First-principles data

Formula, Case, Theory, Remark, Result
"Si dangling bond (backed by one Ge, one O and one Si) near the interface of HfO₂/SiO₂ on Si₀.₇₅Ge₀.₂₅(001) strained to Si", "0.6 Å into the Si0.75Ge0.25 from interface 1, the upper (001) face of Si0.75Ge0.25 against SiO2, total charge 0, reaction: Si-H → bare Si + H on a nearby anion", r²SCAN, one path at one site in one model; the products have a lower arrangement; only H's modes are counted; the same calculation in HSE06 missed its lab check, "ZPE(TS) − ZPE(initial state), H isotope 0.067 eV; ZPE correction to the forward barrier (D) 0.048 eV; zero-point contribution to the barrier of the back reaction with hydrogen -0.019 eV; zero-point energy correction to the reverse barrier for deuterium -0.014 eV; zero-point energy contribution to ΔE of reaction, with hydrogen 0.087 eV; ΔE_ZPE (reaction, D) 0.061 eV"
substitutional I on one Si site 3.1 Å below the Si-terminated C54-TiSi₂(111) surface, lattice parameters a < b < c, RPBE on rescaled rev-vdW-DF2 geometries, the same calculation in rev-vdW-DF2 missed its lab check on pure metals; the clean surface is partly reconstructed, "E_sub (I from HI(g) − ½H₂(g), Si to Si(s)) 3.20 eV; segregation energy relative to the equivalent site 4.4 Å below the surface (negative if this site is favored) 0.00 eV"
unsupported 5-cation-layer (111) slab cleaved from ferroelectric o-ZrO₂ (Pca21), "polar c direction, ε∥ = +1.5% (biaxial), both faces bare", r2SCAN+rVV10, not checked against measurements, average M–O_2c bond length on the positive polar face 2.03 Å; average Bader charge on O atoms bonded to 2 cations at the positively polarized surface -1.29 e; average M–O_3c bond length on the positive polar face 2.16 Å; average Bader charge on O atoms bonded to 3 cations at the positively polarized surface -1.34 e; average M–O_4c bond length on the positive polar face 2.20 Å; average Bader charge on O atoms bonded to 4 cations at the positively polarized surface -1.35 e
clean (100)-oriented TiN surface, "tricarbonyl(2,3-dimethylbutadiene)ruthenium adsorbed on a full inhibitor layer of acetylacetone (enol) (bound by Hacac → C5H7O2* + ½ H2; 3.4 per nm²), surface cell area 1.78 nm²", r2SCAN+rVV10, not checked against measurements; its electronic state is in doubt, molecular ΔE_ads (negative for binding) -0.51 eV
asymmetric 51.7° grain boundary (6 -8 5)/(2 0 -1) (Σ25) in CsCl-type RuAl, -, RPBE, not checked against measurements, grain boundary energy 1.52 J m⁻²
a free-standing (001) film of 6 cation layers cut from polar orthorhombic (Pca21) Hf0.5Zr0.5O2, "polar axis c, Hf and Zr in alternate planes, with 1 NH3 taken up on each face per 26 Å² cell, faces named by its polarization as cut", LDA on r2SCAN+rVV10 geometries, not checked against measurements, ΔE_bulk of the parent phase relative to the m-phase (P21/c) 43.9 meV per cation
hydrogen-passivated germanium (001) 2×1 surface at −1.5% strain parallel to the surface, "reaction H* + H* → H2(g) (recombinative desorption; both atoms leave one Ge atom) with both atoms from the first of two neighbouring top atoms that aren't dimerised (GeH-H and GeH-H), 2.48 nm² supercell", RPBE//r2SCAN+rVV10, r2SCAN+rVV10 missed its lab check on barriers, E_act 1.55 eV; reverse barrier from the adsorbed products 0.74 eV
adsorbed Br atom on amorphous Al₂O₃ (7.2 OH/nm²), coverage of 0.90 nm⁻², r2SCAN+rVV10, "one small patch, and a learned potential made the glass; the surface is metastable, as it has a lower form", deformation energy of the substrate 0.14 eV; adsorbate-surface interaction energy E_int at the adsorbed geometry -1.20 eV; non-local dispersion part of the adsorption energy -0.20 eV; change in zero-point energy upon adsorption 0.01 eV